{"formula": "otherwise H-terminated Si(110)", "case": "reaction SiCl3* + H* → SiCl2* + HCl(g) (elimination from an adsorbed fragment; the group's Cl leaves with the other site's H, and its Si atom bonds to that site) at two bonded surface atoms (Si-SiCl3 and Si-H), in-plane supercell area of 1.25 nm²", "xc": "r2SCAN+rVV10", "remark": "its k-points omit Γ, so the gap may be too wide", "lowest unoccupied level of the slab (after the step, with any gaseous product gone, relative to vacuum) [eV]": -3.54}
{"formula": "reaction Mo(C₂H₅)I₃* + H* → MoI₃* + C₂H₆* on the Mo(110) surface", "xc": "r2SCAN+rVV10//rev-vdW-DF2", "remark": "the same calculation in rev-vdW-DF2 missed its lab check; further bonds break past the saddle", "activation barrier from the separately adsorbed reactants [eV]": 0.94}
{"formula": "the aqueous cleavage of the Si-O bond of Si(OSiH3)2(CH3)-OSiH3 (a cluster model of a low-k organosilicate) by HCl", "case": "3 further explicit waters, etchant at 1 mol/L, its parts already together, direct path with no adduct", "xc": "r2SCAN-D4/SMD//B3LYP-D4", "remark": "this method missed its lab check", "Gibbs energy barrier at 25 °C (largest rise from the reactants or any minimum reached first) [kJ/mol]": 101.2, "log10 of the Eyring rate per bond in s⁻¹ (25 °C, 1 mol/L of preassociated etchant)": -4.9}
{"formula": "4H-CSi", "sg": "P6₃mc, hexagonal", "case": "pair made of boron incorporated on the carbon sublattice and chlorine incorporated on the carbon sublattice, 4H polytype, charge +2, Cs symmetry, atom: the defect's B, with 4 Si as neighbours", "xc": "r²SCAN", "on-site force constant (stiffest axis, with all other atoms held) [eV/Å²]": 32.1, "on-site force constant (middle axis, with all other atoms held) [eV/Å²]": 27.4, "on-site force constant (softest axis, with all other atoms held) [eV/Å²]": 21.5}
{"formula": "bare (010) face of beta-Ga₂O₃", "case": "Cl atom (in Cl3Hf; bonded to Hf, and to Ga of the surface; one of 2 alike) of the adsorbed product of the step HfCl4 → HfCl3* + Cl*, adsorbate coverage of 0.73 per nm²", "xc": "PBEsol ΔSCF on r2SCAN+rVV10 geometries", "remark": "its lab check passed, but had no case like this; the surface is metastable, as it has a lower form; the product may have lower forms", "core-level Cl 2p3/2 binding energy (from the vacuum level of the adsorbate-free surface, calibrated to one measured line) [eV]": 205.27}
{"formula": "Ru(0001) (clean surface)", "case": "reaction Ru(EtCp)(NC4H4) → C11H12NRu* + H* (by C-H scission; Ru(EtCp)(NC4H4) = (ethylcyclopentadienyl)(pyrrolyl)ruthenium) at a full inhibitor layer of acetic acid (bound by AcOH → C2H3O2* + ½ H2; 7.6 per nm²), less one molecule per cell,, 1.57 nm² periodic slab, gas held at 10 Pa", "xc": "transition-state theory on r2SCAN+rVV10", "remark": "not checked against measurements; the top may be a constrained point on the way into the layer; with estimated vibrations", "Arrhenius activation energy of the reaction from the adsorbed state (250 °C) [eV]": 1.48, "log10 of the prefactor of the reaction from the adsorbed state in s⁻¹ (250 °C)": 12.6, "log10 of the rate constant of the reaction from the adsorbed state in s⁻¹ (250 °C)": -1.6, "log10 of the reverse rate constant in s⁻¹ (250 °C)": 7.8, "log10 of the reaction probability per collision (250 °C)": -14.5}
{"formula": "SF₆ adsorption complex on clean Co(0001)", "case": "coverage 1.19 per nm², reacted: split into SF4 (on Co) and 2 × F (on Co), 2 S-F bonds opened", "xc": "rev-vdW-DF2", "remark": "the same calculation in r2SCAN+rVV10 missed its lab check; other products may be lower", "reactive adsorption energy from the gas (negative if exothermic) [eV]": -2.72}
{"formula": "dissociative attachment process e + PtBr₂ → Br + PtBr⁻ in the gas phase", "xc": "PBE0-D3(BJ)//ωB97X-D3(BJ)", "remark": "not checked against measurements", "thermochemical threshold energy at 0 K [eV]": 1.03}